At the r²SCAN level, SrCu$_2$Te$_2$ in I4/mmm (under uniaxial strain of -1.2% in the [100] direction) shows a V/N of 24.3 Å3/atom.

At the GGA-PBEsol level, PbSb2O6-type calcium metaantimonate in P$\bar{3}$1m (-1.5% isotropic strain within the (0001) plane) (remark: doubtful) shows a hole effective mass m$_h$* harmonically averaged over directions of 3.369 m_0.

At the GGA-PBEsol level, InAl$_2$N$_3$ in P3m1 (under uniaxial strain of -1.5% in the [0001] direction) shows a V/N of 11.9 Å3/atom.

At the PET-OMAD-S (machine-learned potential) level, Hf$_2$TiSiO$_8$ in I$\bar{4}$m2 shows a formation energy referenced to the I41/amd phases of HfSiO$_4$ and HfTiO$_4$ of 7.830 meV/atom.

At the HISS+SOC level, tungsten oxytetrabromide in P1 shows a theoretical band gap E$_g$ of 1.87 eV.

According to GGA-PBEsol, Al$_3$B$_3$As$_4$Sb$_2$ in P3m1 (-1.5% isotropic strain within the (0001) plane) has an E(ε) − E(0) of 4.474 meV/atom and an average in-plane stress (tensile positive) of -2.396 GPa.

At the AM05 level, Y$_2$RhAuAl$_4$ in Amm2 shows a V/N of 18.7 Å3/atom.

According to r²SCAN, RuGe in Pm-3m (remark: doubtful: differences from other cells or methods may come from unequal k-meshes, smearings or other settings) has a directionally averaged linear coefficient of thermal expansion (CTE) at 300 K of 9.134 ×10⁻⁶ K⁻¹ and a heat-capacity-weighted average of the mode Grüneisen parameters at 300 K of 2.301.